Computed values

According to r²SCAN, LaNi6Si4 (space group P-6m2) has a heat of formation of -0.6 eV/atom.
According to r²SCAN, TaNi3Si (space group Imm2) (no spin) has a heat of formation of -0.5 eV/atom.
According to r2SCAN+rVV10, PtSeO5 (space group P21/c) has a heat of formation of -0.5 eV/atom.
At the r2SCAN+rVV10 level, Al(NO₃)₂F (space group Pmn2₁, #31) shows a heat of formation of -1.2 eV/atom.
At the r²SCAN level, Mo3MnC2 (space group Pc) shows a heat of formation of -0.1 eV/atom.
According to r²SCAN, MgIn₂Sn₂Sb₂ (space group R3̄m, #166) has a heat of formation of -0.1 eV/atom.
According to r2SCAN+U, Mg3Fe5Mo4O16 (space group P-1) has a heat of formation of -2.1 eV/atom.
According to r²SCAN, Mn2Co4SiAs (space group I41/amd) has a heat of formation of -0.3 eV/atom.
At the r²SCAN level, Sc₄Ni₁₈Si₁₃ (space group C2/m, #12) (no spin) shows a heat of formation of -0.7 eV/atom.
At the HSE level, Ag₅Fe₃F₁₄ (space group R3̄m, #166) shows a heat of formation of -2.0 eV/atom.
At the r²SCAN level, Co₂O(SO₄) (space group C2/m, #12) shows a heat of formation of -1.3 eV/atom.
According to r2SCAN+rVV10, VPt2Sb3 (space group R-3) has a heat of formation of -0.2 eV/atom.
At the r²SCAN level, Al3C2 (space group P-3m1) shows a heat of formation of 0.1 eV/atom.
At the r2SCAN+rVV10 level, InSbO3 (space group P21/c) shows a heat of formation of -1.6 eV/atom.
According to r2SCANh, Cu3RuO4 (space group C2/m) has a heat of formation of -0.8 eV/atom.
According to r²SCAN, TaV₂In (space group R3̄m, #166) has a heat of formation of -0.1 eV/atom.